First-principles data

formula & case & method & remark & segregation energy relative to the film midplane, with E$_{seg}$ < 0 meaning segregation is favourable [eV per Sm] \\
\hline
a free-standing (-111) film of 6 cation layers cut from monoclinic (P21/c) Hf0.5Zr0.5O2 & Hf and Zr in alternate planes, bare, doped with 2 Sm for Hf and 1 O vacancy per 44 Å² cell, dopants in the second cation layer & LDA on r2SCAN+rVV10 geometries & the same calculation in r2SCAN+rVV10 missed its lab check; includes a move of the O vacancy to the surface & -0.601 \\